First-principles data

compound, space group, system, method, volume [Å³/atom]
monoclinic Ga₆P₃Sb₂As, Cm, -, PBEsol, 23.1
HfPdAgAl, F-43m, at 5 GPa, GAM, 16.8
orthorhombic SnMgPb₂S₄, Pmm2, -, r2SCAN, 24.0
monoclinic Y₃LaO₆, Cm, -, PBEsol, 13.9
In2Al4P3As3, P3m1, -, r2SCAN+D4, 23.2
monoclinic PtLi₂O₃, C2/m, -, HSE06, 9.2
rhombohedral Ga₂In₃N₅, R3m, -, GFN1-xTB (tight binding), 15.4
monoclinic CaGeAs₂O₈, C2/m, -, MACE-MPA-0 (machine-learned potential), 13.2